According to PBEsol, LaPd3Ge [Imma] has a density of states within about 0.2 eV of the Fermi level of 0.535 states/eV per atom, a shear modulus (Hill average) of 29.11 GPa, a Young's modulus (Hill average) of 79.47 GPa, a Poisson's ratio (Hill average) of 0.365, a longitudinal speed of sound in a polycrystal of 3.888 km/s and a transverse speed of sound in a polycrystal of 1.792 km/s.
According to HSE06, the Sr-Ni compound Sr2Ni3 [P-3m1] has an elastic constant C33 of 49.32 GPa, an elastic constant C44 of 4.97 GPa and a Poisson's ratio (Hill average) of 0.302.
At the MACE-MPA-0 (machine-learned potential) level, the Au-Bi compound Au3Bi [Pmmn] shows a volume of 21.6 Å³/atom.
According to MACE-MPA-0 (machine-learned potential), Ag2InGaO4 [P-31m] has a volume of 13.9 Å³/atom.
According to r2SCAN, the hafnium titanium zirconium silicide HfTiZr4Si4 [P4/m] has a density of 6.457 g/cm³, a mean distance to the nearest neighbour of 2.621 Å, a lattice constant a of 6.965 Å and a mean distance from the Si site to its 9 nearest neighbours of 2.740 Å.
At the PBEsol+DMFT level, Ta3TiMo2Pt2 [I4mm] shows a largest lasting moment of a d shell in the paramagnet of 0.101 μB, a largest instantaneous moment of a d shell of 1.679 μB and a mass enhancement of the quasiparticles of 1.040.
According to r2SCAN, the Al-Ru-Cu compound Al2RuCu2 [I4/mmm] has a density of states within about 0.2 eV of the Fermi level of 0.261 states/eV per atom.
According to MACE-MPA-0 (machine-learned potential), the tin telluride SnTe3 [P4/mmm] has an elastic constant C44 of 6.23 GPa and a Poisson's ratio (Hill average) of 0.328.
At the EV93 level, the lead magnesium selenide Pb2MgSe3 [Immm] ((001) in-plane biaxial strain of +3%, no out-of-plane cell relaxation) shows a hole mass (harmonic mean over directions) of 0.255 m_e.
At the PBEsol level, orthorhombic In2W3O12 ((001) in-plane biaxial strain of +3%, no out-of-plane cell relaxation) (remark: without LO-TO splitting) shows a top optical phonon of 991 cm-1.
At the LAK level, Co4Al2Si3Ge [Cm] (external pressure of 15 GPa) shows a density of states within about 0.2 eV of the Fermi level of 0.271 states/eV per atom.
At the PBEsol level, the magnesium zinc cadmium selenide Mg4Zn3CdSe8 [C2] (+3% axial strain in the [001] direction) shows a mean electron mass of 0.14 m_e.